First-principles data

According to SOGGA, O_i^0 in AgAs4Cu3La2 [No. 115] (30-atom cell, from the pure elements) (remark: doubtful: it includes the strain energy of another functional's geometry) has a defect formation energy of -2.23 eV.